First-principles data

Within optB88-vdW//r²SCAN+rVV10, the reaction [C6H13S]* + Hf(NMe2)4 → NMe2* + [C6H13S]Hf(NMe2)3 (Hf(NMe2)4 = tetrakis(dimethylamido)hafnium) at a full inhibitor layer of hexanethiol (bound by HexSH → C6H13S* + ½ H2; 5.7 per nm²) on clean (0001) surface of ruthenium (simulation cell cross-section 1.57 nm²) (remark: not checked against measurements; from a constrained structure, not a true saddle) is found to have a transition-state energy relative to the separated reactants of 7.09 eV and an activation energy Ea referenced to the adsorbed state of 7.76 eV.
Within PBE0-D3(BJ) on r²SCAN+rVV10 geometries, the reaction Si-C + H2 → Si-H + H-C of one molecule with one Si-C bond in hydrogenated a-SiCN containing 39 atom % H (Si36N22C28H54 supercell) (one bond of length 1.89 Å, chosen for low product energy, between the attacked Si (bound to 1 H, 1 N and 2 C) and the departing C (bound to 1 H and 3 Si, at 90°, 110° and 146° to the bond)) (remark: barely checked against measurements; the glass is a bond-switching model; probably about 0.2 eV too low, to judge by coupled cluster on molecules) is found to have a reaction barrier measured from the free molecule and the empty glass of 2.22 eV and an activation energy relative to the molecule's lowest-energy state next to the bond of 2.35 eV.
The reaction Si-O + HF → Si-F + H-O of one molecule with one Si-O bond in amorphous Si40O70 (SiOₓ, x = 1.75) (one site picked for a low-lying product, d(Si–O) = 1.63 Å, ∠Si–O–Si = 139°, attacked Si bound to 4 O, leaving O to 2 Si) was studied in r²SCAN+rVV10 (remark: barely checked against measurements; the glass is a bond-switching model; probably about 0.2 eV too low, to judge by coupled cluster on molecules), where its reaction barrier measured from the free molecule and the empty glass equals 0.73 eV and its activation energy relative to the molecule's lowest-energy state next to the bond equals 1.20 eV.
The reaction Mo(cht)(CO)3 → Mo(cht)(CO)2* + CO (Mo(cht)(CO)3 = tricarbonyl(cycloheptatriene)molybdenum) at a full inhibitor layer of acetylacetone (enol) (bound by Hacac + NH2* → C5H7O2* + NH3; 3.4 per nm²), less one molecule per cell, on amorphous Si3N4 film surface with NH2 and NH site densities of 4.3 and 4.3 nm⁻², respectively (simulation cell cross-section 1.16 nm²) was studied in optB88-vdW//r²SCAN+rVV10 (remark: not checked against measurements; from a constrained structure, not a true saddle; its edge-sharing tetrahedra may be unusually reactive; one patch of a glass that a learned potential made; the slab has a lower form), where its transition-state energy relative to the separated reactants equals 1.99 eV, its activation energy Ea referenced to the adsorbed state equals 3.04 eV and its ETS(inhibited) − ETS(uninhibited), each at its best site equals 1.52 eV.
Within r²SCAN+rVV10, the reaction Si-H + H2S → Si-SH + H2 of one molecule with one Si-H bond in amorphous SiN:H network in which H makes up 20% of the atoms (Si44N62H26 cell) (cleavage of one 1.47 Å bond chosen for a low-lying transition state, between an attacked Si bonded to 1 H and 3 N and a leaving H bonded to 1 Si) (remark: barely checked against measurements; the glass is a bond-switching model; other bonds change too; probably about 0.2 eV too low, to judge by coupled cluster on molecules) is found to have a reaction barrier measured from the free molecule and the empty glass of 1.32 eV and an activation energy relative to the molecule's lowest-energy state next to the bond of 2.06 eV.
Within rev-vdW-DF2//r²SCAN+rVV10, the reaction Hf(OtBu)4 → Hf(OtBu)3* + OtBu* (Hf(OtBu)4 = tetrakis(tert-butoxo)hafnium) at a full inhibitor layer of acetylacetone (enol) (bound by Hacac → C5H7O2* + ½ H2; 2.7 per nm²), less one molecule per cell, on clean (111) surface of copper (simulation cell cross-section 1.48 nm²) (remark: not checked against measurements; an unconfirmed saddle; the inhibitors move aside, over an unknown barrier) is found to have a transition-state energy relative to the separated reactants of 0.04 eV, an activation energy Ea referenced to the adsorbed state of 0.93 eV and an ETS(inhibited) − ETS(uninhibited), each at its best site of 0.38 eV.
Within r²SCAN on r²SCAN+rVV10 geometries, the reaction Si-O + HBr → Si-Br + H-O of one molecule with one Si-O bond in OSG (SiCOH) with a Si-CH2-Si to Si-O-Si ratio of 1:3 (Si32C16O48H32 cell) (attack at the Si of one SiO3C1 unit, 1.63 Å bond picked for low saddle-point energy, leaving O shared by 2 Si with a bridging angle of 130°) (remark: barely checked against measurements; the glass is a bond-switching model; probably about 0.2 eV too low, to judge by coupled cluster on molecules; the attacked bond doesn't fully break) is found to have a reaction barrier measured from the free molecule and the empty glass of 1.12 eV and an activation energy relative to the molecule's lowest-energy state next to the bond of 1.09 eV.
Within rev-vdW-DF2//r²SCAN+rVV10, the reaction [C2F3O2]* + MoCl5 → Cl* + [C2F3O2]MoCl4 at a full inhibitor layer of CF3COOH (bound by CF3COOH + OH* → C2O2F3* + H2O; 3.4 per nm²) on OH-terminated amorphous SiO2 (4.1 OH nm⁻²) (simulation cell cross-section 1.45 nm²) (remark: not checked against measurements; one patch of a glass that a learned potential made; the slab has a lower form) is found to have a transition-state energy relative to the separated reactants of 1.28 eV, an activation energy Ea referenced to the adsorbed state of 1.76 eV, a final-state energy with products adsorbed, relative to reactants at infinite separation of 0.12 eV and an energy of the separated products relative to the separated reactants of 0.17 eV.
The reaction O-H* + Ru(tmm)(CO)3 → O-Ru(CO)3(tmm·H)* (Ru(tmm)(CO)3 = tricarbonyl(trimethylenemethane)ruthenium) at a full inhibitor layer of acetylacetone (enol) (bound by Hacac + OH* → C5H7O2* + H2O; 3.6 per nm²), less one molecule per cell, on OH-terminated amorphous Al2O3 (7.2 OH nm⁻²) (simulation cell cross-section 1.11 nm²) was studied in ωB97M-V//r²SCAN+rVV10 (remark: not checked against measurements; an unconfirmed saddle; one patch of a glass that a learned potential made; the slab has a lower form), where its transition-state energy relative to the separated reactants equals 1.45 eV, its activation energy Ea referenced to the adsorbed state equals 1.98 eV and its ETS(inhibited) − ETS(uninhibited), each at its best site equals 0.81 eV.
Within optB88-vdW//r²SCAN+rVV10, the reaction O-H* + MoOCl4 → O-MoCl4(OH)* on 4H-SiC(0001) surface with one OH group bonded to each topmost Si (simulation cell cross-section 0.98 nm²) (remark: r2SCAN+rVV10 missed its lab check on barriers; a lower path may exist; on the hexagonally stacked one of this polytype's two terraces) is found to have a transition-state energy relative to the separated reactants of 0.65 eV.
The reaction Hf-O + H2O → Hf-OH + H-O of one molecule with one Hf-O bond in Hf2Si2O5N2 (amorphous) (single representative site, d(Hf–O) = 2.36 Å, attacked Hf coordination: 6 O + 1 N, leaving O coordination: 3 Hf, ∠Hf–O–Hf = 91° and 124° to the breaking bond) was studied in r²SCAN on r²SCAN+rVV10 geometries (remark: barely checked against measurements; a learned potential made the glass; other bonds change too; probably about 0.2 eV too low, to judge by coupled cluster on molecules; the search is unsure in glasses with a metal), where its reaction barrier measured from the free molecule and the empty glass equals 1.17 eV and its activation energy relative to the molecule's lowest-energy state next to the bond equals 1.24 eV.
The reaction HfI4 → HfI4* (between the inhibitors) at a full inhibitor layer of bis(dimethylamino)dimethylsilane (bound by SiMe2(NMe2)2 → SiC4H12N* + C2H6N*; 1.3 per nm²) on clean (110) surface of tungsten (simulation cell cross-section 1.48 nm²) was studied in optB88-vdW//r²SCAN+rVV10 (remark: not checked against measurements; the inhibitors move aside, over an unknown barrier; the top may be a constrained point on the way into the layer), where its transition-state energy relative to the separated reactants equals 0.80 eV and its activation energy Ea referenced to the adsorbed state equals 1.49 eV.